First-principles data

Crystal & Space group & Method & Result \\
\hline
C12H17N3O2S & P-1 & r2SCAN+rVV10 & ΔEf -0.2 eV atom⁻¹ \\
CaVNiP2 & I-4m2 & DFT-r2SCAN & magnetic moment 0.2 μB per atom \\
Y3Rh2Cu & P4/mmm & DFT-r2SCAN & worst-axis resistivity scaling figure of merit ρ0 × λ 15.3 ×10⁻¹⁶ Ω m² \\
Cs2HgPb & Cmcm & DFT-HSE06 & calculated lowest direct bandgap 0.71 eV; calculated Eg (with SOC) 0.77 eV; calculated lowest direct energy gap with spin–orbit effects 0.82 eV \\